Simulation summary

Calculations on CH₂ adsorbed on silicon-terminated IrSi(011) (lattice axes b < a < c) with a precoverage of 7.6 Si per nm² (slab cell with a surface area of 1.57 nm²) with rev-vdW-DF2 yield a minimum bond length from adsorbed-species carbon to surface silicon of 1.92 Å and a longest intra-adsorbate C-H bond length of 1.11 Å. Calculations on GaMe3 adsorbed on fluorinated hexagonal La2O3(0001), with 15.0 F per nm² (coverage 0.83 per nm², intact) with r2SCAN+rVV10 (remark: not checked against measurements; one of several forms of this termination; the surface is metastable, as it has a lower form) yield an adsorbate binding energy Eb (more negative = stronger binding) of -1.03 eV. With HISS, we obtain for V_O+N near the 4H-SiC(0001)/Al₂O₃ interface (0.8 Å into a-Al₂O₃ from interface 1 (a-Al₂O₃ on Si-face (0001) 4H-SiC)) (remark: one site in one model; includes a wider rearrangement of the stack; not checked against measurements) a binding energy Eb referenced to an isolated N atom, positive for a bound state, with the defect charge unchanged at 0 of 5.70 eV, a N removal energy referenced to the free atom at EF = (Ec + Ev)/2 of 4H-SiC (positive if bound) of 6.29 eV and a binding energy with respect to free atomic nitrogen for a Fermi level at the 4H-SiC conduction-band edge (positive means favourable) of 8.13 eV. With ωB97X-D3(BJ), we obtain for gaseous WCl5(OtBu)⁺ (doublet, cation of: (tert-butoxo)pentachlorotungsten) (remark: the ion is at best metastable) a most positive spin population of an individual chlorine atom from Hirshfeld analysis of 0.54 and a Hirshfeld spin density on the OtBu ligand of 0.00. Calculations on the ligand transfer O* + MoF6 → O-MoF5* + F*, which hands F to a top Hf atom (originally bonded to 5 O) on bare amorphous HfO2 (1.19 nm² cell) with ωB97M-V//r2SCAN+rVV10 (remark: not checked against measurements; one patch of a glass that a learned potential made) yield an adsorption energy before reaction (negative if bound) of -2.98 eV and an energy of the product relative to the separated reactants of -3.45 eV. Calculations on an N dangling bond (backed by two Si and one Ga) with Se in place of the N near the interface of Si3N4 on the polar faces of Al0.25Ga0.75N (1.3 Å into the amorphous Si3N4 from interface 1, the metal face, (0001), of Al0.25Ga0.75N against Si3N4) with r2SCAN (remark: one site in one model; one charge is only metastable; the glass itself may hold the carrier; the defect moves or rebonds away from this site; the same calculation in HSE06 missed its lab check) yield an energy of the +2/+1 transition level relative to the valence-band edge of Al₀.₂₅Ga₀.₇₅N of 0.70 eV and an energy of the +2/0 transition level relative to the valence-band edge of Al₀.₂₅Ga₀.₇₅N of 0.72 eV. With RPBE//r2SCAN+rVV10, we obtain for the reaction Fe* + 3 Hhfac(g) → Fe vacancy holding 3 H + Fe(hfac)3(g) at a top Fe atom (originally bonded to 5 O) on α-Fe₂O₃ (01-12), clean surface (1.35 nm² slab cell) (remark: r2SCAN+rVV10 missed its lab check on which materials etch; another spin state is close in energy) a net reaction energy per atom removed of -0.67 eV. Calculations on near-interface V_Si in a SiO₂/Si₀.₇₅Ge₀.₂₅(110) stack (Si₀.₇₅Ge₀.₂₅ strained to Si) (8.7 Å deep in Si₀.₇₅Ge₀.₂₅, measured from interface 1, 4-fold coordinated by Si) with HSE06 (remark: one site in one model; one charge is only metastable; a nearby site is lower; a lower state of another sort isn't counted; not converged with the cell's size; this method missed its lab check) yield an energy of the +2/+1 transition level relative to the valence-band edge of Si₀.₇₅Ge₀.₂₅ of -0.35 eV, an energy from the +2/+1 defect transition level up to the Si₀.₇₅Ge₀.₂₅ CBM of 1.24 eV, an Et − Ev (+2/+1), a-SiO₂ of 3.48 eV, a (+2/+1) charge transition level below the CBM of amorphous SiO₂ of 3.99 eV, an energy of the +1/0 transition level relative to the valence-band edge of Si₀.₇₅Ge₀.₂₅ of -0.25 eV and an energy from the +1/0 defect transition level up to the Si₀.₇₅Ge₀.₂₅ CBM of 1.15 eV. With HSE06 ΔSCF, we obtain for an O atom (bonded to 1 Ga at 1.85 Å, 1 Zn at 1.92 Å and 1 In at 2.12 Å; 2.8 Å from the defect's centre; 4.1 Å into the amorphous InGaZnO4 from the interface) at an O vacancy (charge +2; 2.2 Å into the amorphous InGaZnO4 from the interface) in a stack of a-SiO₂ on a-InGaZnO₄ (remark: atoms' shifts narrowly missed their lab check; one small model of the interface; includes a wider rearrangement of the stack; an unsure alignment; the defect has rebonded away from its first site) a core-level shift (CLS) of O 1s from its mean binding energy inside the pristine (defect-free) amorphous InGaZnO₄ of 0.18 eV. Calculations on a La atom occupying a Dy lattice site (La_Dy) in C-type Dy₂O₃ (Wyckoff 8a site, 6-fold coordinated by O, mean neighbour distance 2.28 Å) with DD-RSH-CAM yield a nearest-neighbor La-O distance (charge state 0) of 2.37 Å and an off-center distance of the La dopant, charge state 0 of 0.00 Å. With r2SCAN+rVV10, we obtain for O-covered Pd(111) at a coverage of 3.8 O atoms/nm², starting from the clean surface (0.79 nm² slab cell) (remark: its electronic state is in doubt; r2SCAN+rVV10's magnetism here may be an artefact) an average net charge from Bader analysis per added O atom in the fcc hollow position, coordinated by 3 Pd of -0.74 e and a mean O–Pd bond distance for O adsorbed in an fcc hollow and coordinated to 3 Pd of 1.978 Å. Calculations on randomly distributed Ar_W substitutional defects in W (Im-3m) (c = 3.0/100 per lattice site, no phonons, direction-averaged) with LDA + Kubo-Greenwood on PBEsol geometries (remark: spin-orbit coupling, which is left out, would probably raise it) yield an electrical resistivity in the T → 0 limit of 33.7 μΩ cm and a concentration-normalised residual resistivity of the defects of 11 μΩ cm per % of sites.